When D022 VPd3 (I4/mmm) is calculated with PBEsol+DMFT, the largest lasting moment of a d shell in the paramagnet is 1.050 μB and the largest instantaneous moment of a d shell is 2.201 μB. When CaMnFeGe2 (#119) is calculated with PBEsol+DMFT, the largest lasting moment of a d shell in the paramagnet is 2.377 μB and the largest instantaneous moment of a d shell is 2.860 μB. We ran PBEsol+DMFT on SrMnF6 (R-3m) and found that its largest lasting moment of a d shell in the paramagnet is 2.949 μB and its largest instantaneous moment of a d shell is 3.100 μB. When the V_Zr (q = 0) defect in ZrWMoN2 (#9) (30 atoms/cell) is calculated with PBEsol+DMFT, the largest lasting moment of a d shell in the paramagnet is 0.125 μB and the largest instantaneous moment of a d shell is 1.742 μB. When Co6Ga5Ge (#65) is calculated with PBEsol+DMFT, the largest lasting moment of a d shell in the paramagnet is 0.286 μB and the largest instantaneous moment of a d shell is 1.375 μB. When the (001) facet of orthorhombic yttrium nickelate perovskite (7.7-Å-thick slab) is calculated with PBEsol+DMFT, the largest lasting moment of a d shell in the paramagnet is 0.946 μB and the largest instantaneous moment of a d shell is 1.405 μB. We ran PBEsol+DMFT on Zn2Cr3AlSe8 (#166) and found that its largest lasting moment of a d shell in the paramagnet is 3.241 μB and its largest instantaneous moment of a d shell is 3.437 μB. We ran PBEsol+DMFT on CrNi6Sn (#123) and found that its largest lasting moment of a d shell in the paramagnet is 2.483 μB and its largest instantaneous moment of a d shell is 3.057 μB.